Calculated properties

According to optB88-vdW//rev-vdW-DF2, the elementary step Rh(acac)2* + O* → Rh(CH3C(O)CHC(CH2)O)(acac)* + OH* over Rh(100) (acac: acetylacetonate) (remark: this method puts whole depositions too far uphill) has a ΔE_r (each adsorbed species calculated separately) of -0.42 eV.
At the optB88-vdW//rev-vdW-DF2 level, HfHNCl* → HfHCl* + N* on the Hf/N-terminated HfN(100) surface (remark: this method puts whole depositions too far uphill) shows a ΔE_r (each adsorbed species calculated separately) of 2.47 eV.
According to rev-vdW-DF2, Al(CH3CH(CH2)CH3)3F* → Al(CH3CH(CH2)CH3)3* + F* on the Al/Ru-terminated RuAl(110) surface (remark: this method puts whole depositions too far uphill) has a ΔE_r (each adsorbed species calculated separately) of -0.25 eV.
According to rev-vdW-DF2, the decomposition of surface-bound CH3CH2CH2CH to surface-bound CH3CH2CH2C and hydrogen adatom on Pt(111) (remark: not checked against measurements) has a ΔE_r (each adsorbed species calculated separately) of -0.79 eV.